When single layer SnSiTe2 of SnS type (upper: Si and Te, lower: Sn and Te) (relaxed from a polar initial structure) is calculated with r2SCAN (remark: not checked against measurements; the polarization's branch is taken from another method; another form is lower than the polar one), the in-plane polarization P_2D is 430 pC/m and the effective charge per metal atom averaged over the polar displacement is 5.4 e.